Simulation summary

Q: What does HSE06 hybrid DFT give for rubidium potassium indium iodide (RbKIn₂I₄) (P2/m, No. 10)?
A: The calculated minimum direct band gap is 3.12 eV, the calculated E_g^SOC is 3.02 eV and the calculated E_g^dir (with SOC) is 3.02 eV.

Q: What does r2SCAN meta-GGA give for the Y-Pt-Au compound Y₆PtAu₅ (Immm, No. 71)?
A: The maximum ρλ over the transport axes is 14.9 ×10⁻¹⁶ Ω m².

Task: estimate the r²SCAN+U result for magnesium tungsten oxide (MgW₄O₁₂) (P1, No. 1).
Answer: elastic constant C24 -8.5 GPa, elastic constant C25 -1.8 GPa, elastic constant C26 -1.7 GPa, elastic constant C34 18.6 GPa, elastic constant C35 -4.2 GPa and elastic constant C36 -2.0 GPa

Task: estimate the r2SCAN meta-GGA result for CaGa₂(SeO₃)₄ (P1̄, No. 2).
Answer: electron band mass 2.60 m0